Calculated properties

Crystal; Symmetry; System; Functional; Remark; Result
gas-phase reaction SnMe3(nBu) → SnHMe3 + C4H8; -; C4H8: 1-butene; ωB97M(2)//PBE0-D3(BJ); not checked against measurements; one-step enthalpic barrier at 298 K 318.1 kJ mol⁻¹
RhH(acac)(NH2) formation from Rh(acac) and NH3 via gas-phase oxidative addition; -; acac: acetylacetonate; ωB97X-D3(BJ); a ground state's spin is unsure; "activation entropy at 298 K and 1 bar relative to the separated reactants on the singlet surface -160.6 J/(mol K); ZPE contribution to ΔH‡ relative to the separated reactants on the singlet surface -0.9 kJ mol⁻¹"
Si2N2O; Cmc21; C on N's site next to C on N's site, charge 0, C1 symmetry, atom: one of the defect's two C, with 3 Si as neighbours; r2SCAN meta-GGA; -; "highest local vibrational mode (LVM) frequency with only this atom allowed to move 916 1/cm; middle principal Einstein frequency of the atom with the rest of the lattice held fixed 899 1/cm; Einstein-oscillator wavenumber ν̃_E for one atom vibrating along its axis of smallest force constant in an otherwise rigid lattice 441 1/cm"
a proton bound to O at the 180° domain wall on (110) in polar orthorhombic (Pca21) HfO2; -; with the tetragonal pattern reversed and the polar layers in register, charge +1, defect at (0.25, 0.75, 0.25) of the non-polar parent's cell, 3-fold O site, one defect per 73 Å² of wall; LDA on r2SCAN+rVV10 geometries; "not checked against measurements; uncorrected for its images' field, which can attract the wall"; "defect-to-DW binding energy (positive means attraction) 0.165 eV; unsigned energy difference of the defect between the two domains 0.001 eV"